DFT results

| formula | system | theory | remark | result |
|---|---|---|---|---|
| Mn substituting for Al at the Σ7 (321)[-111] symmetric tilt grain boundary in CsCl-type NiAl | substitutional at the most compressed Al site, one solute per 0.92 nm² | DFT-r2SCAN | not checked against measurements | impurity segregation energy with respect to a substitutional lattice site in bulk NiAl (negative if bound) 0.12 eV |
| substitutional W on the Ni sublattice at the NiAl(110)/bcc Ta(110) coincidence interface | A = 0.70 nm² per solute, coincidence lattice of 2:3 surface meshes, azimuthal rotation 0°, Ta strained by 0.1% and 0.1% | DFT-PBEsol | not checked against measurements; an idealized interface, with no sites tried inside the Ta | segregation energy at the most stable site, relative to a substitutional site in bulk NiAl (negative = favorable segregation) -0.89 eV |